First-principles data

- CaCu2Au3 [P6/mmm], on the lattice of CaCu2Zn3: GAM density of states within about 0.2 eV of the Fermi energy 0.326 states/eV per atom